{"formula": "fluorinated wurtzite ZnO(10-10), with 11.9 F per nm²", "case": "ligand transfer F* + Sn(CH3)4 → CH3* + SnF(CH3)3, which hands CH3 to a top Zn atom (originally bonded to 4 F and 1 O), 1.34 nm² cell", "xc": "r2SCAN+rVV10", "remark": "not checked against measurements; the surface is metastable, as it has a lower form", "energy of the lowest-energy bound state located relative to the separated reactants [eV]": -0.93, "E(separated products) − E(most strongly bound state found) [eV]": 1.39}
{"formula": "CH3N(CH)CH adsorbed on Al/Ru-terminated RuAl(110)", "xc": "rev-vdW-DF2", "remark": "this method missed its lab check", "formation energy relative to CH4(g), NH3(g) and H2(g) [eV]": 3.09}
{"formula": "clean Ni(111) single-crystal surface", "case": "ordered monolayer of the sulfonic acid C6H6O3S (R-SO3H → RSO3* + ½ H2, R = phenyl), grafting density 3.21 molecules/nm², 1 per simulation cell", "xc": "BEEF-vdW on rev-vdW-DF2 geometries", "remark": "not checked against measurements; uncertain by about 0.2 μB", "FM slab spin moment difference, coated minus uncoated [μB per molecule]": 0.2}
{"formula": "SnO2(110) (rutile, fluorinated, F coverage 9.3 nm⁻²)", "case": "ligand transfer F* + Sn(acac)2 → acac* + SnF(acac), which hands acac to a top Sn atom (originally bonded to 5 O and 1 F), lateral cell area of 1.29 nm²", "xc": "RPBE//r2SCAN+rVV10", "remark": "r2SCAN+rVV10 missed its lab check on barriers; a higher saddle may lie on the way; a lower path may exist; a structure isn't fully relaxed; crowded by its periodic images; its electronic state is in doubt; sensitive to the slab's thickness; the saddle may be that of another motion", "Ea from the adsorbed state [eV]": 4.36, "transition state energy with respect to the separated reactants [eV]": 1.94, "energy barrier of the back reaction from the adsorbed products [eV]": 0.61}
{"formula": "amorphous 2:3:1 indium-gallium-zinc oxide", "case": "Zn atom (bonded to 4 O at 1.92 to 2.08 Å), pristine structure from quench run 6", "xc": "HSE06 on r2SCAN geometries", "remark": "such values missed their lab check; a learned potential made the glass", "nuclear quadrupole coupling constant C_Q of ⁶⁷Zn [MHz]": 21.5}
{"formula": "O_i near SiO2/4H-SiC on the polar (0001) and (0001̄) faces (model 3)", "case": "0.7 Å into the amorphous SiO2 from interface 1, the Si face, (0001), of 4H-SiC against SiO2, bonded to 1 C + 1 Si at charge +2, bonded to 2 Si at charge -2", "xc": "HISS", "remark": "one site in one model; the same calculation in HSE06 missed its lab check", "U_eff (q = +1) [eV]": -0.35}
{"formula": "ferroelectric o-phase (Pca21) Hf0.5Zr0.5O2 (111) layer between two grounded Ru (0001) contacts", "case": "6 cation planes thick, ordered alloy, hcp Ru strained to fit the film, abrupt single-domain model, polarization counted from cubic fluorite, with Ge in place of all the outermost cations at its top interface, polarized away from the top interface, at the interface that the polarization points away from", "xc": "r2SCAN+rVV10", "remark": "not checked against measurements; the film reconstructed here", "interplanar distance from the film's interfacial cation layer to the nearest electrode plane [Å]": 2.54, "Δz_buckling (first electrode layer) [Å]": 0.23, "Bader charge per unit area of the electrode half nearer the interface [e/nm²]": 3.25, "Bader atomic charge averaged over the film's outermost O atoms [e]": -1.12, "maximum protrusion of film oxygen beyond the film's outermost cations [Å]": 1.38}
{"formula": "Cr atom inserted into amorphous Si3N4", "case": "for q = +2, averaged over cells with only the lowest-energy site of each counted", "xc": "r²SCAN", "remark": "a learned potential made the glass; the guest binds to a flaw of the glass in some cells", "Bader charge of Cr [e]": 1.33, "net magnetic moment (spin) [μB]": 4}
{"formula": "bare CoSi2(111), ending in a Si-Co-Si trilayer", "case": "ordered monolayer of the carboxylic acid C19H38O2 (R-COOH → RCOO* + ½ H2, R = octadecyl), grafting density 5.47 molecules/nm², 2 per simulation cell", "xc": "optB88-vdW on rev-vdW-DF2 geometries", "remark": "not checked against measurements", "grafting energy per molecule from the vapour onto the ungrafted surface (favourable when negative) [eV]": -1.95}
{"formula": "bond scission in SiH3SiHSiH3* to give SiH3SiH* and SiH3* on NiSi(010) with a mixed Ni–Si termination (axis convention b < a < c)", "xc": "r2SCAN+rVV10//rev-vdW-DF2", "remark": "the same calculation in rev-vdW-DF2 missed its lab check; the surface itself rearranges; an adsorbate has partly split", "transition-state energy relative to the adsorbed reactant [eV]": 0.35}
{"formula": "amorphous InGaO_x (In/Ga = 1/1)", "case": "O atom (bonded to 3 Ga; 2.87 Å from the defect) at interstitial H (charge -1; as a hydroxyl; nearest metals Ga at 2.5 Å, In at 2.5 Å, In at 2.7 Å, In at 2.7 Å and In at 2.8 Å)", "xc": "r²SCAN", "remark": "such values missed their lab check; a learned potential made the glass; it may ionize in a larger cell; metals trap two of the electrons, and in HSE06 such forms are almost never as stable as charge +1; includes a lasting rearrangement of the glass", "C_Q (e²qQ/h) of ¹⁷O [MHz]": 5.24, "asymmetry parameter η of the electric field gradient tensor": 0.48}
{"formula": "gaseous IrH2F4", "xc": "ωB97X-D3(BJ)", "remark": "a species has a lower, rearranged form", "net dipole moment [D]": 2.04}
{"formula": "a 5-atom Nb cluster on monolayer WS2", "case": "unreacted with the surface", "xc": "PBEsol", "remark": "the same calculation in r2SCAN+rVV10 missed its lab check; the flat form isn't level", "energy of the heaped or upright form relative to the flat-lying form [eV]": -1.62}
{"formula": "amorphous InZnO_x (In/Zn = 1/3)", "case": "O atom (bonded to 1 In and 3 Zn; 3.40 Å from the defect) at interstitial H (charge -1; as H on metal; nearest metals In at 1.8 Å, Zn at 2.5 Å, Zn at 2.6 Å, Zn at 2.7 Å and Zn at 3.2 Å)", "xc": "HSE06 on r2SCAN geometries", "remark": "such values missed their lab check; a learned potential made the glass; usually not the lowest form at this charge", "C_Q (e²qQ/h) of ¹⁷O [MHz]": 2.67}
{"formula": "3C-SiC", "case": "complex of B replacing C and B replacing C, 3C polytype, charge +1, spin 1/2, about Cs symmetry, nucleus: Si with 3 C at 1.88 to 1.89 Å and 1 B at 1.94 Å, 1.94 Å from the atom with the most spin, mean of 2 alike", "xc": "r2SCAN on HSE06 geometries", "remark": "probably depends on the cell's size", "net spin within the atom's Voronoi cell [electrons]": 0.001}
{"formula": "wurtzite AlN", "sg": "P6_3mc, hexagonal", "case": "complex of Ca replacing Al and Hf replacing Al, charge +1, spin 1/2, about C1 symmetry, nucleus: Ca with 5 N at 2.16 to 2.76 Å, part of the defect, 2.19 Å from the atom with the most spin", "xc": "DD-PBE0 on HSE06 geometries", "remark": "the sign means little, as η is near 1", "⁴³Ca quadrupolar coupling constant CQ [MHz]": 2.98}
{"formula": "H/Ge(001)-(2×1)", "case": "reaction SiH3(g) + H* → SiH4(g) (abstraction by a radical) at a surface Ge atom, 2.56 nm² slab cell", "xc": "HSE06-D3(BJ)//r2SCAN+rVV10 with a ωB97M-V cluster correction", "remark": "not checked against measurements", "reaction energy after desorption of the gaseous product, relative to the separated reactants [eV]": -0.95, "pre-desorption reaction energy, from separated reactants to adsorbed products [eV]": -1.26, "energy cost of desorbing the gaseous product from the surface [eV]": 0.31}
{"formula": "Ta2Si", "sg": "I4/mcm, tetragonal", "case": "complex of O in an interstitial position and a Ta vacancy defect", "xc": "r²SCAN", "point-defect relaxation volume from a 192-site supercell calculation [Å^3]": -0.8, "distance from the point-defect atom to the closest tantalum atom [Å]": 2.04, "O–vacancy-centre distance [Å]": 1.55, "Q_Bader(O), defect atom [e]": -1.26}
{"formula": "the reaction Al(C2H5)(Cp)* → Al(Cp)* + C2H5* on Al-terminated Ni2Al3(10-11)", "xc": "harmonic transition-state theory on r2SCAN+rVV10//rev-vdW-DF2", "remark": "the same calculation in rev-vdW-DF2 missed its lab check on barriers; an adsorbate's ring lies on the surface, and has nearly left its metal; the barrier may be far too high, as the path may not begin at the reactant's lowest pose", "log10 of the rate constant of the forward reaction in s⁻¹ at 200 °C": 5.7, "log10 of the rate constant of the forward reaction in s⁻¹ at 300 °C": 6.9, "log10 of the rate constant of the forward reaction in s⁻¹ at 400 °C": 7.8}
{"formula": "amorphous GaZnO_x (Ga/Zn = 1/1)", "case": "O atom (bonded to 2 Ga and 1 Zn at 1.82 to 2.00 Å), pristine structure from quench run 7", "xc": "HSE06 on r2SCAN geometries", "remark": "such values missed their lab check; a learned potential made the glass; the sign means little, as η is near 1", "C_Q (e²qQ/h) of ¹⁷O [MHz]": -4.59}
{"formula": "wz-AlN:Be,Si with 8.33% Be and 8.33% Si as percentages of all cation sites", "case": "zero stress, one Al40Be4Si4N48 SQS supercell, coherent switching path through the planar layered-hexagonal structure", "xc": "HSE06 on r2SCAN+rVV10 geometries", "remark": "not checked against measurements", "polarisation switching barrier [meV per formula unit]": 238.1}
{"formula": "MoP", "sg": "P-6m2, hexagonal", "case": "C trapped at a vacancy of P, C in 6-fold Mo coordination", "xc": "r2SCAN+rVV10 on rescaled r2SCAN geometries", "remark": "not checked against measurements", "interstitial C–vacancy binding energy without zero-point correction (positive = attractive) [eV]": 4.90, "Eb(C–vacancy) for interstitial C (positive = bound, incl. r²SCAN ZPE) [eV]": 4.92}
{"formula": "GaAs", "sg": "F-43m, cubic", "case": "Fe on Ga's site at the As core of the perfect 60° dislocation, Burgers vector 1/2⟨110⟩, line along ⟨110⟩, glide plane (111), core structure: glide set, with a 5/7 ring and a single period, one defect per 16.0 Å of line", "xc": "r²SCAN", "Fe nearest-neighbour distance at the dislocation core (q = -1) [Å]": 2.47, "Löwdin atomic charge of Fe at the dislocation core (defect charge state -1) [e]": 0.99, "Hirshfeld moment on the Fe atom at the dislocation core (q = -1) [μB]": 3.44, "distance from the dislocation core center to the most stable site, q = -1 [Å]": 3.8, "Voronoi excess volume, before segregation, of its most favourable core site at charge -1 [%]": 10.9}
{"formula": "H12Si108 model of a-Si:H with 10% H", "case": "reaction Si-Si + H2S → Si-SH + H-Si of one molecule with one Si-Si bond, at one 2.45 Å bond picked for a low product, with the attacked Si bonded to 1 H and 3 Si, and the leaving Si to 4 Si at angles of 109°, 119° and 122° to the bond", "xc": "rev-vdW-DF2 on r2SCAN+rVV10 geometries", "remark": "barely checked against measurements; a learned potential made the glass; other bonds change too; some cells of the glass have a lower form; probably about 0.2 eV too low, to judge by coupled cluster on molecules", "reaction barrier measured from the free molecule and the empty glass [eV]": 1.08}
{"formula": "a bilayer of GaSe-type Ga2SSe (Se-Ga-Ga-S from the bottom) on SnS2 in AbC AccA stacking", "case": "sites lettered from the bottom, anions in capitals, strained to a common lattice", "xc": "optB86b-vdW", "remark": "not checked against measurements; sensitive to the choice of valence shells", "interlayer gap Δz between the interfacial atomic planes [Å]": 3.088}
{"formula": "amorphous InZnO_x (In/Zn = 1/2)", "case": "O atom (bonded to 2 In and 2 Zn; 3.08 Å from the defect) at an O vacancy with one H 2.9 Å away (charge -1; as H on metal; the missing O was bonded to 4 Zn; the metals nearest to the vacant site are Zn at 1.5 Å, Zn at 1.6 Å, Zn at 1.8 Å, Zn at 2.3 Å and Zn at 3.2 Å)", "xc": "HSE06 on r2SCAN geometries", "remark": "such values missed their lab check; a learned potential made the glass; it may ionize in a larger cell; metals trap two of the electrons, and in HSE06 such forms are almost never as stable as charge +1; the sign means little, as η is near 1", "C_Q (e²qQ/h) of ¹⁷O [MHz]": 2.10}
{"formula": "diffusion of subsurface Cl toward the Si-terminated PtSi(011) surface", "case": "axes b < a < c, 1.3 Cl atoms/nm², from its most stable site 2.37 to 4.73 Å deep to that on the surface", "xc": "RPBE on rescaled rev-vdW-DF2 geometries", "remark": "not checked against measurements; metastable, as a structure with a displaced host atom lies lower; the saddle leads to a state with a displaced host atom; not the effective barrier, as the route passes a lower minimum that would trap the atom", "energy of the saddle point relative to the starting site, without zero-point energy [eV]": 0.13}
{"formula": "Co", "sg": "Fm-3m", "case": "interstitial C, 108-site supercell", "xc": "r²SCAN", "Bader charge on C [e]": -0.96, "shortest C-Co interatomic distance [Å]": 1.86, "nearest-neighbour coordination of carbon": 6, "trace of the relaxation volume tensor [Å^3]": 4.8, "isotropic part of the elastic dipole tensor [eV]": 6.2}
{"formula": "amorphous In-Ga-Zn oxide (In:Ga:Zn = 1:3:6)", "case": "Zn atom (bonded to 4 O; to 5 O without the defect; 3.52 Å from the defect) at an O vacancy holding one H (charge +1; as H on metal; the missing O was bonded to 1 Ga and 3 Zn; nearest metals Zn at 1.6 Å, Ga at 2.3 Å, Zn at 2.5 Å, Ga at 3.0 Å and Zn at 3.2 Å)", "xc": "r²SCAN", "remark": "not checked against measurements; a learned potential made the glass; without the cell's charged background, about 0.2 eV higher per unit of positive charge; with the core hole its sign may differ", "Zn 1s binding energy shift without final-state effects, relative to the Zn average in the defect-free film [eV]": 0.19, "Zn 1s binding energy shift without final-state effects, relative to the same atom in the absence of the defect [eV]": 0.08}
{"formula": "amorphous InGaO_x (In/Ga = 2/1)", "case": "O atom (bonded to 2 In and 1 Ga; to 3 In and 1 Ga without the defect; 2.90 Å from the defect) at an O vacancy (charge 0; the missing O was bonded to 2 In and 1 Ga; nearest metals In at 1.7 Å, In at 1.9 Å, Ga at 2.0 Å, In at 3.6 Å and In at 3.8 Å)", "xc": "HSE06 on r2SCAN geometries", "remark": "such values missed their lab check; a learned potential made the glass", "C_Q (e²qQ/h) of ¹⁷O [MHz]": 3.58}
{"formula": "substitutional Nb at a site 2.2 Å below the Ti(0001) surface", "xc": "rev-vdW-DF2", "remark": "this method missed its lab check on pure metals; magnetic, but relaxed without spin", "substitutional energy of Nb at the Ti site (μ_Nb and μ_Ti from the pure solids) [eV]": 0.35}
{"formula": "amorphous 1:4:1 indium-gallium-zinc oxide", "case": "O atom (bonded to 2 In and 2 Ga; to 1 In and 2 Ga without the defect; 3.08 Å from the defect) at interstitial H (charge +1; as a hydroxyl; nearest metals Ga at 2.4 Å, In at 2.8 Å, Ga at 2.8 Å, Ga at 3.0 Å and In at 3.1 Å)", "xc": "r²SCAN", "remark": "not checked against measurements; a learned potential made the glass; without the cell's charged background, about 0.2 eV higher per unit of positive charge; with the core hole its sign may differ", "O 1s binding energy shift without final-state effects, relative to the O average in the defect-free film [eV]": -0.13, "O 1s binding energy shift without final-state effects, relative to the same atom in the absence of the defect [eV]": 0.18}